Simulation summary

Ta4V3C7 in R-3m, Mn substituting for V (site 2 of 2), 11.1% Mn by r2SCAN -> density of states within about 0.4 eV of the Fermi energy 0.439 states/eV per atom, spin polarization near the Fermi level 7.48 %, net magnetic moment of the simulation cell (spin only) 4.029 Bohr magnetons, maximum local spin moment 2.913 Bohr magnetons
GaAlSb2 in I-42d, Sn substituting for Sb, 1 in 16 by MVS -> calculated largest energy gap near the Fermi level 1.423 eV, calculated E_LUMO − E_HOMO 0.000 eV
CrPd6In in Pmmm, no. 47, Al atom occupying an In lattice site, site fraction 1/4 by PBEsol -> density of states within about 0.4 eV of the Fermi energy 0.935 states/eV per atom, net magnetic moment of the simulation cell (spin only) 0.000 Bohr magnetons, maximum local spin moment 2.817 Bohr magnetons
HfTiSi2O8 in Immm, no. 71, (010) surface, 9.4-Å-thick slab by HSE06 -> calculated lowest direct bandgap 2.523 eV
Sn5SSe4 in C2/m, (100) surface, 12.1 Å film by HSE06 -> E_vac − E_CBM 3.9 eV
ZrTiMo2Si4 in Pmm2, Ta substituting for Zr, 1 in 4 by PBEsol -> density of states within about 0.4 eV of the Fermi energy 0.582 states/eV per atom
ZrTi5C6 in P-3m1, B substituting for C (site 1 of 3), 1 in 24 by PET-OMAD-S (machine-learned potential) -> ΔE_sub 1.4 eV
Cu2MnSiSe4 in I-42m, Sb substituting for Si, 1 in 4 by PBEsol+DMFT -> max. long-lived d moment (PM state) 4.801 Bohr magnetons, largest equal-time local magnetic moment of any d shell 4.822 Bohr magnetons
post-perovskite MgGeO3 by HSE06 -> a 2.805 Å, cell parameter along the b axis 9.337 Å, unit cell dimension c 6.923 Å
ordered Mg0.5Hg0.5O in C2/c, no. 15, (001) surface, 5.3-Å-thick slab by MACE-MPA-0 (machine-learned potential) -> surface formation energy 0.3 J m-2
PtPd12Bi3 in P4/mmm, no. 123, neutral Pd-site vacancy (site 3 of 5), relative to the pure elements, supercell of 32 atoms by MS0 (remark: doubtful: it includes the strain energy of another functional's geometry) -> formation enthalpy 0.6 eV
ordered AlP0.5As0.5 in P-4m2, no. 115, neutral P-site vacancy, relative to the pure elements, supercell of 32 atoms by PBEsol (remark: doubtful: the cell's symmetry or starting geometry may have kept it from a lower structure) -> formation enthalpy 4.2 eV
LiGaSi2O6 in C2/c, no. 15, (001) surface, 9.9-Å-thick slab by LDA (remark: doubtful: it includes the strain energy of another functional's geometry) -> surface formation energy 1.6 J m-2
BiSb3SeTe5 in Imm2 by r2SCAN -> avg. distance from Bi to its 6 NNs 3.119 Å
Cd5S4Se in I-4, (100) surface, 18.6 Å film by HSE06 -> nearest-neighbor distance averaged over all atoms 2.493 Å, vertical distance between the film's topmost and bottommost nuclei 18.41 Å, min. internuclear distance 2.329 Å
Pt2Ni2Cu2Al9 in P-3m1, no. 164 by HSEsol -> density of states within about 0.4 eV of the Fermi energy 0.172 states/eV per atom